Computed values

At the HSE06 with spin–orbit coupling level, p-type carriers in rosenhahnite (Ca3Si3O8(OH)2) (remark: The holes are so heavy that they may hop rather than move in bands, which the calculation assumes) shows a maximum power factor divided by relaxation time at 900 K of 5.6 ×10¹⁰ W/(m K² s).